Calculated properties

Within r²SCAN+rVV10, KAg2TaSe4 (Ama2, #40) is found to have a volume of 29 Å^3/atom. SrAlSiN3 (Cc, #9) was studied in G0W0@r²SCAN, where its theoretical direct–fundamental quasiparticle gap difference (G₀W₀, electron–hole interaction neglected) equals 0.09 eV. Within r²SCAN, Lu2O2(O2) (C2/m, #12) is found to have a high-frequency dielectric constant of 3.97, a frequency of the lowest-lying optic mode at the zone centre of 104 cm^-1 and a frequency of the highest optical mode at the Γ point (LO–TO splitting included) of 914 cm^-1. a LaRhIn5(001) slab (P4/mmm, #123) was studied in r²SCAN, where its surface energy equals 0.9 J/m^2. Within Boltzmann equation in r²SCAN+rVV10, InAsS4 (P2/m) (remark: without scattering by electrons) is found to have a ratio of the largest to the smallest principal lattice thermal conductivity at 300 K in r2SCAN with van der Waals interactions of 4.23, a 300 K lattice thermal conductivity (LTC) in the lowest-κ direction from r2SCAN Boltzmann transport calculations of 1.66 W/(m K) and a r2SCAN BTE lattice thermal conductivity at 300 K, averaged over x, y and z of 5.08 W/(m K). LaNiAl6 (P4/mmm) was studied in r²SCAN, where its spin polarization of the current (negative for minority spin) equals 0.00 %, its smallest unscreened plasma frequency for any polarisation direction equals 3.55 eV, its ħω_p (largest principal component) equals 4.50 eV, its resistivity–MFP product equals 23.2 10⁻¹⁶ Ω m², its resistivity × electron MFP, best axis equals 21.4 10⁻¹⁶ Ω m² and its ρ0λ along the worst transport axis equals 27.9 10⁻¹⁶ Ω m². Within r²SCAN+U, wolframite-type MnWO4 (remark: without LO-TO splitting) is found to have a highest optical phonon frequency at Γ of 872 cm^-1. In experiments on MnWO4 (P2/c), the highest zone-centre phonon is 885 cm⁻¹ (wolframite, highest Raman-active mode (Ag); infrared modes not listed, Raman spectroscopy). Within HSE06, Ca2Zr7O16 (R-3, #148) is found to have a κ_lat (a axis, 300 K, HSE06 BTE) of 4.68 W/(m K), a bb component of the lattice thermal conductivity tensor at 300 K (BTE with HSE06 force constants) of 4.68 W/(m K), a κL along c at 300 K (HSE06, phonon BTE) of 4.49 W/(m K), a MFP below which phonons contribute 50% of κ_lat at 300 K (HSE06, BTE) of 30.2 nm, an average lattice thermal conductivity without isotope scattering at 300 K from the Boltzmann transport equation using HSE06 of 4.63 W/(m K) and a fraction of the scattering of heat-carrying phonons arising from four-phonon (4ph) processes in an HSE06 Boltzmann transport calculation at 300 K of 5.5 %. Within r²SCAN+rVV10, a Hf2Sb3Te(010) slab (Pnnm, #58) is found to have a work function of 4.3 eV. Within HSE06, inverse trirutile Cr2WO6 (P42/mnm, #136) is found to have a theoretical energy band gap of 2.8 eV. Within r²SCAN, from the elastic constants, orthorhombic LiGaS2 is found to have a polycrystalline P-wave velocity VP of 5.23 km/s, a shear-wave speed in the polycrystal of 2.88 km/s and a ΘD (elastic) of 351 K. Within r²SCAN, La3B2N3 (P2/m) is found to have a G of 69 GPa and a Young's modulus of 170 GPa. Within r²SCAN+rVV10, BiSb4S8 (F-43m) is found to have a spin polarization of the current (negative for minority spin) of 0.00 %, a square root of the Fermi-surface average of v_F² of 1.21 10⁵ m/s, a smallest unscreened plasma frequency for any polarisation direction of 1.08 eV, a resistivity–MFP product of 55.3 10⁻¹⁶ Ω m², a resistivity × electron MFP, best axis of 55.3 10⁻¹⁶ Ω m² and a ρ0λ along the worst transport axis of 55.3 10⁻¹⁶ Ω m². Within AMSET without the carriers' screening of phonons (r²SCAN's bands fitted to HSE06's, with spin-orbit coupling), LiGeSbTe3 (P3m1, #156) is found to have an AMSET electron drift mobility at T = 600 K of 42 cm² V⁻¹ s⁻¹, an n-type PF_max at 600 K calculated with AMSET of 8.8 μW/(cm K²), a S (AMSET, ne = 10¹⁹ cm⁻³, T = 600 K) of -302 uV/K, a peak n-type ZT at 600 K with an assumed lattice thermal conductivity of 0.43, a second-best-axis μn at 600 K computed with AMSET of 62 cm² V⁻¹ s⁻¹ and a polar optical phonon scattering rate of electrons in the pure crystal at 600 K of 91.6 per ps. Hf2TiC3 (P-3m1, #164) was studied in r²SCAN, where its theoretical density equals 10.40 g/cm3, its decomposition energy (negative if stable) equals 40 meV per atom, its atomisation energy per atom equals 7.72 eV per atom and its Fermi-level density of states equals 0.13 per eV per atom. SbAsSe3 (P21/c, #14) was studied in r²SCAN+rVV10, where its theoretical energy band gap equals 1.4 eV. TiMnFe4 (F-43m, #216) was studied in r²SCAN, where its volume equals 13 Å^3/atom. Sr4Cd3Tl (I4/mmm, #139) was studied in r²SCAN, where its net magnetization equals 0.0 μB per atom. Sr5Cu2O8 (I4/mmm, #139) was studied in derived from AMSET without the carriers' screening of phonons (r²SCAN's bands fitted to HSE06's, with spin-orbit coupling), and from the phonons' Boltzmann equation (r²SCAN+U), where its ZT_max (n-type, T = 600 K, κph scaled from 300 K) equals 0.054. Within r²SCAN, Ca3Cu2Ge3 (Cmcm, #63) is found to have a bulk modulus of 65 GPa. Within r²SCAN, intrinsic part, bands filled at 300 K, Y3Ge4 (Cmcm, #63) is found to have a SHC for spin along the spin-current direction (r2SCAN) of 31 ħ/e S/cm and an intrinsic spin Hall conductivity calculated with r²SCAN of -42 ħ/e S/cm. half-Heusler GdPdBi (gap: own, wavelength: 365, period: 100, width: 30, height: 150) was studied in Meep, on r²SCAN, where its WGP extinction ratio at 365 nm equals 29.6 dB and its transmission of the wire grid at 365 nm equals 65 %. Within the Boltzmann equation for a metal (r²SCAN, scaled by Ziman's formula, with PBEsol's spin-orbit correction), HfZrTaW3 (R3m, #160) (spin-orbit: if heavy) is found to have a r2SCAN Ziman electron-phonon resistivity at 77 K, SOC-corrected where applicable of 2.38 μΩ·cm. Within r²SCAN, an Y2RuO6(10-2) slab (P21/c, #14) is found to have an E_vac − E_VBM of 6.2 eV.